| crystal | system | functional | remark | QCC C_Q for Zn-67 [MHz] |
|---|---|---|---|---|
| amorphous InGaZnO4 | Zn atom (bonded to 4 O; 2.61 Å from the defect) at interstitial H (charge +1; as a hydroxyl; nearest metals Ga at 2.5 Å, Zn at 2.5 Å, Zn at 2.5 Å, Zn at 2.6 Å and Ga at 3.0 Å) | HSE06 on r2SCAN geometries | such values missed their lab check; a learned potential made the glass | 30.9 |